Rh(acac)3(ads) → Rh(CH$_3$C(O)CHC(CH$_2$)O)(acac)2(ads) + H(ads) on Zn-precovered Rh(111) (15.9 Zn/nm²), 1.57 nm² cell, acac: acetylacetonate by harmonic transition-state theory on optB88-vdW//rev-vdW-DF2 (remark: the same calculation in rev-vdW-DF2 missed its lab check on clean surfaces' barriers; may be too fast, as any rise to the separated fragments isn't counted) → log10 of the forward rate constant in s⁻¹ (200 °C) -4.4, log10 of the forward rate constant in s⁻¹ (300 °C) -1.6, log10 of the forward rate constant in s⁻¹ (400 °C) 0.4, log10 of the reaction probability per collision from the gas (300 °C) -14.5
the reaction SiI2OCH3* → CH3O* + SiI2* on Si-terminated HfSi(210) (axes b < c < a) by harmonic transition-state theory on RPBE//rev-vdW-DF2 → log10 of the forward rate constant in s⁻¹ (200 °C) 7.4, log10 of the forward rate constant in s⁻¹ (300 °C) 8.4, log10 of the forward rate constant in s⁻¹ (400 °C) 9.1, log10 of the backward rate constant in s⁻¹ (300 °C, per site at unit coverages) 4.6
Mo(C$_6$H$_6$)$_2$* → Mo(C$_6$H$_6$)* + C$_6$H$_6$* on Mo(321) precovered with 10.8 H atoms/nm², cell cross-section 1.67 nm^2 by harmonic transition-state theory on RPBE//rev-vdW-DF2 (remark: an adsorbate's ring lies on the surface, and has nearly left its metal; no saddle, and the path may rise further; may be too fast, as any rise to the separated fragments isn't counted) → log10 of the forward rate constant in s⁻¹ (200 °C) 9.5, log10 of the forward rate constant in s⁻¹ (300 °C) 10.1, log10 of the forward rate constant in s⁻¹ (400 °C) 10.6
CHNH$_2$* → CHNH* + H* on θ-CuAl$_2$(101) (Al/Cu-terminated) by harmonic transition-state theory on rev-vdW-DF2 (remark: this method missed its lab check on barriers) → log10 of the forward rate constant in s⁻¹ (200 °C) 4.4, log10 of the forward rate constant in s⁻¹ (300 °C) 6.0, log10 of the forward rate constant in s⁻¹ (400 °C) 7.1, log10 of the backward rate constant in s⁻¹ (300 °C, per site at unit coverages) 2.8
dissociation of adsorbed Si$_2$Cl$_6$ into adsorbed SiCl$_2$SiCl$_3$ and adsorbed Cl on the Si-terminated (011) surface of IrSi (b < a < c setting) precovered with 10.2 P per nm², cell cross-section 1.57 nm^2 by harmonic transition-state theory on rev-vdW-DF2 (remark: this method missed its lab check on clean surfaces' barriers; the saddle has no imaginary mode on a rigid slab; DFT didn't follow the whole path) → log10 of the forward rate constant in s⁻¹ (200 °C) 5.9, log10 of the forward rate constant in s⁻¹ (300 °C) 7.0, log10 of the forward rate constant in s⁻¹ (400 °C) 7.9, log10 of the reaction probability per collision from the gas (300 °C) -5.7
loss of one H atom from adsorbed HCOOH to the Ru(0001) surface, leaving COOH* and H*, at a fluorine precoverage of 11.8 atoms per nm², cell cross-section 1.02 nm^2 by harmonic transition-state theory on rev-vdW-DF2 (remark: this method missed its lab check on clean surfaces' barriers) → log10 of the forward rate constant in s⁻¹ (200 °C) -3.1, log10 of the forward rate constant in s⁻¹ (300 °C) -0.4, log10 of the forward rate constant in s⁻¹ (400 °C) 1.4, log10 of the backward rate constant in s⁻¹ (300 °C, per site at unit coverages) 8.2
reaction Mo(N(CH3)2)4* → Mo(N(CH3)2)3* + N(CH3)2* on Si-terminated tetragonal MoSi2(112) precovered with 4.8 H per nm², cell cross-section 1.65 nm^2 by harmonic transition-state theory on rev-vdW-DF2 (remark: this method missed its lab check on clean surfaces' barriers; the saddle has no imaginary mode on a rigid slab; the surface itself rearranges; may be too fast, as any rise to the separated fragments isn't counted) → log10 of the forward rate constant in s⁻¹ (200 °C) 9.3, log10 of the forward rate constant in s⁻¹ (300 °C) 10.1, log10 of the forward rate constant in s⁻¹ (400 °C) 10.6
the reaction Ni(CH2CHCH)(Cp)* → Ni(Cp)* + CH2CHCH* on Al-terminated Ni2Al3(10-11) by harmonic transition-state theory on rev-vdW-DF2 (remark: this method missed its lab check on barriers) → log10 of the forward rate constant in s⁻¹ (200 °C) 11.5, log10 of the forward rate constant in s⁻¹ (300 °C) 11.7, log10 of the forward rate constant in s⁻¹ (400 °C) 11.9, log10 of the backward rate constant in s⁻¹ (300 °C, per site at unit coverages) 3.3
reaction SiH$_2$I$_2$* → SiHI$_2$* + H* on Ru/Si-terminated CsCl-type RuSi(110) precovered with 7.2 Cl per nm², cell cross-section 0.97 nm^2 by harmonic transition-state theory on optB88-vdW//rev-vdW-DF2 (remark: the same calculation in rev-vdW-DF2 missed its lab check on clean surfaces' barriers; the layer rearranges into a higher form than its reference, and a lower one may exist; an adsorbed state may be short-lived; the surface itself rearranges) → log10 of the forward rate constant in s⁻¹ (200 °C) 1.8, log10 of the forward rate constant in s⁻¹ (300 °C) 3.7, log10 of the forward rate constant in s⁻¹ (400 °C) 5.1
cyclo[CH(SiCl$_3$)CHCHCHCH](ads) → cyclo[CH(SiCl$_2$)CHCHCHCH](ads) + Cl(ads) over Si-terminated Mo$_5$Si$_3$ (110) by harmonic transition-state theory on RPBE//rev-vdW-DF2 → log10 of the forward rate constant in s⁻¹ (200 °C) -0.7, log10 of the forward rate constant in s⁻¹ (300 °C) 1.7, log10 of the forward rate constant in s⁻¹ (400 °C) 3.4, log10 of the backward rate constant in s⁻¹ (300 °C, per site at unit coverages) -4.8, log10 of the reaction probability per collision from the gas (300 °C) -15.7
elementary step Ir(CH$_2$CHCH$_2$)(CO)* + * → Ir(CO)* + CH$_2$CHCH$_2$* on Ir(100) by harmonic transition-state theory on RPBE//rev-vdW-DF2 → log10 of the forward rate constant in s⁻¹ (200 °C) 10.0, log10 of the forward rate constant in s⁻¹ (300 °C) 10.6, log10 of the forward rate constant in s⁻¹ (400 °C) 11.0, log10 of the backward rate constant in s⁻¹ (300 °C, per site at unit coverages) 9.0
cleavage of one Br atom from adsorbed SiH$_3$Br to form SiH$_3$* and Br* on the Sc/Si termination of ScSi(010) (axes chosen so that c < a < b) by harmonic transition-state theory on optB88-vdW//rev-vdW-DF2 (remark: the same calculation in rev-vdW-DF2 missed its lab check on barriers; the saddle has no imaginary mode on a rigid slab; it probably has a faster way to split; the saddle is mainly another motion than the bond's breaking) → log10 of the forward rate constant in s⁻¹ (200 °C) 12.1, log10 of the forward rate constant in s⁻¹ (300 °C) 12.2, log10 of the forward rate constant in s⁻¹ (400 °C) 12.2, log10 of the backward rate constant in s⁻¹ (300 °C, per site at unit coverages) 0.4, log10 of the reaction probability per collision from the gas (300 °C) 0.0
dissociation of adsorbed AlH$_2$(N(CH$_3$)$_3$) into adsorbed AlH(N(CH$_3$)$_3$) and an adsorbed H atom on the Al/Ru-terminated (110) surface of RuAl by harmonic transition-state theory on r²SCAN+rVV10//rev-vdW-DF2 (remark: the same calculation in rev-vdW-DF2 missed its lab check on barriers; the slab's lower magnetic state isn't used) → log10 of the forward rate constant in s⁻¹ (200 °C) 13.0, log10 of the forward rate constant in s⁻¹ (300 °C) 13.1, log10 of the forward rate constant in s⁻¹ (400 °C) 13.1, log10 of the backward rate constant in s⁻¹ (300 °C, per site at unit coverages) 12.4
formation of ring-opened SiN(CH$_2$CH(CH$_3$)(O))(CH$_3$)$_2$* from cyclo[CH(CH$_3$)CH$_2$N(CH$_3$)$_2$SiO]* on Ni(111) by harmonic transition-state theory on RPBE//rev-vdW-DF2 → log10 of the forward rate constant in s⁻¹ (200 °C) -5.7, log10 of the forward rate constant in s⁻¹ (300 °C) -2.6, log10 of the forward rate constant in s⁻¹ (400 °C) -0.3, log10 of the backward rate constant in s⁻¹ (300 °C) 11.4
surface reaction Si$_2$H$_6$(a) → 2 SiH$_3$(a) on Si-terminated Mo$_3$Si (110) precovered with 8.9 Si per square nanometre, cell cross-section 1.35 nm^2 by harmonic transition-state theory on RPBE//rev-vdW-DF2 (remark: the reactant is unbound in this method, so this means little) → log10 of the forward rate constant in s⁻¹ (200 °C) 2.7, log10 of the forward rate constant in s⁻¹ (300 °C) 4.2, log10 of the forward rate constant in s⁻¹ (400 °C) 5.3
the reaction CCO* → C2* + O* on Al/Cu-terminated η2-CuAl(001) (axes b < c < a) by harmonic transition-state theory on rev-vdW-DF2 (remark: this method missed its lab check on barriers; the surface itself rearranges) → log10 of the forward rate constant in s⁻¹ (200 °C) 4.6, log10 of the forward rate constant in s⁻¹ (300 °C) 6.0, log10 of the forward rate constant in s⁻¹ (400 °C) 7.0, log10 of the backward rate constant in s⁻¹ (300 °C, per site at unit coverages) 2.4
CH$_3$C* → CH$_3$* + C* over the Ni/Si-terminated NiSi(010) surface, axes b < a < c by harmonic transition-state theory on r²SCAN+rVV10//rev-vdW-DF2 (remark: the same calculation in rev-vdW-DF2 missed its lab check on barriers; the barrier may be too low, as DFT didn't follow the whole path) → log10 of the forward rate constant in s⁻¹ (200 °C) -1.0, log10 of the forward rate constant in s⁻¹ (300 °C) 1.5, log10 of the forward rate constant in s⁻¹ (400 °C) 3.3, log10 of the backward rate constant in s⁻¹ (300 °C, per site at unit coverages) 0.5
reaction SiH$_3$N(CH$_3$)$_2$* → SiH$_2$N(CH$_3$)$_2$* + H* on Si-terminated CoSi$_2$(111) precovered with 4.0 (Cp) per nm², cell cross-section 1.49 nm^2 by harmonic transition-state theory on optB88-vdW//rev-vdW-DF2 (remark: the same calculation in rev-vdW-DF2 missed its lab check on clean surfaces' barriers; an adsorbed state may be short-lived; the layer has a lower arrangement that the search missed; the saddle has no imaginary mode on a rigid slab; the layer rearranges into a higher form than its reference, and a lower one may exist; may be too fast, as any rise to the separated fragments isn't counted) → log10 of the forward rate constant in s⁻¹ (200 °C) -2.6, log10 of the forward rate constant in s⁻¹ (300 °C) -0.4, log10 of the forward rate constant in s⁻¹ (400 °C) 1.2
H loss from adsorbed H$_2$O to give OH* and H* on the Al/Rh termination of RhAl(110) after preadsorption of 3.0 AlCl/nm², cell cross-section 1.01 nm^2 by harmonic transition-state theory on rev-vdW-DF2 (remark: this method missed its lab check on clean surfaces' barriers; the search may have missed a lower arrangement of the layer) → log10 of the forward rate constant in s⁻¹ (200 °C) 7.1, log10 of the forward rate constant in s⁻¹ (300 °C) 8.1, log10 of the forward rate constant in s⁻¹ (400 °C) 8.8, log10 of the backward rate constant in s⁻¹ (300 °C, per site at unit coverages) 3.7
the reaction AlBr* → Al* + Br* on Al-terminated D023-ZrAl3(110) by harmonic transition-state theory on RPBE//rev-vdW-DF2 → log10 of the forward rate constant in s⁻¹ (200 °C) 9.1, log10 of the forward rate constant in s⁻¹ (300 °C) 9.7, log10 of the forward rate constant in s⁻¹ (400 °C) 10.1, log10 of the backward rate constant in s⁻¹ (300 °C, per site at unit coverages) 7.0, log10 of the reaction probability per collision from the gas (300 °C) 0.0
the reaction tmm* → CH2C(CH)CH2* + H* on Al-terminated NiAl(100), tmm: trimethylenemethane by harmonic transition-state theory on optB88-vdW//rev-vdW-DF2 (remark: the same calculation in rev-vdW-DF2 missed its lab check on barriers) → log10 of the forward rate constant in s⁻¹ (200 °C) -1.5, log10 of the forward rate constant in s⁻¹ (300 °C) 1.1, log10 of the forward rate constant in s⁻¹ (400 °C) 2.9, log10 of the backward rate constant in s⁻¹ (300 °C, per site at unit coverages) -1.9
reaction CoO(EtCp)* → CoO* + (EtCp)* on Co(0001) by harmonic transition-state theory on r²SCAN+rVV10//rev-vdW-DF2 (remark: the same calculation in rev-vdW-DF2 missed its lab check on barriers; the saddle has no imaginary mode on a rigid slab; its magnetic state may differ from rev-vdW-DF2's; the barrier may be far too high, as the path may not begin at the reactant's lowest pose) → log10 of the forward rate constant in s⁻¹ (200 °C) 3.6, log10 of the forward rate constant in s⁻¹ (300 °C) 5.1, log10 of the forward rate constant in s⁻¹ (400 °C) 6.2, log10 of the backward rate constant in s⁻¹ (300 °C, per site at unit coverages) 6.8
the reaction CH3CCH2* → CH3CCH* + H* on Si/Ti-terminated C54-TiSi2(131) (axes a < b < c) by harmonic transition-state theory on RPBE//rev-vdW-DF2 → log10 of the forward rate constant in s⁻¹ (200 °C) 11.5, log10 of the forward rate constant in s⁻¹ (300 °C) 11.8, log10 of the forward rate constant in s⁻¹ (400 °C) 12.0, log10 of the backward rate constant in s⁻¹ (300 °C, per site at unit coverages) 8.4
the reaction WO2Cl2* → WO2Cl* + Cl* on Si-terminated tetragonal WSi2(112) precovered with 12.1 O per nm², 1.24 nm² cell by harmonic transition-state theory on RPBE//rev-vdW-DF2 (remark: the surface itself rearranges; the layer rearranges into a higher form than its reference, and a lower one may exist; an adsorbed state may be short-lived; it may split as it lands; the saddle has no imaginary mode on a rigid slab; may include a further rebuilding of the surface; may be too fast, as any rise to the separated fragments isn't counted; the reactant is unbound in this method, so this means little) → log10 of the forward rate constant in s⁻¹ (200 °C) -1.7, log10 of the forward rate constant in s⁻¹ (300 °C) 0.8, log10 of the forward rate constant in s⁻¹ (400 °C) 2.4